First-principles data

Compound  Symmetry  Method  Bare Drude plasma energy [eV]  Smallest principal Drude plasma energy ħω_p [eV]  Lowest bulk plasmon energy [eV]  Solar absorptivity of the opaque material [%]  Visible transmittance T_vis at a film thickness of 10 nm [%]  Hyperbolic bandwidth [eV]
BaNb2As2  No. 139  r2SCAN meta-GGA  3.60  1.93  12.40  56  33  0.29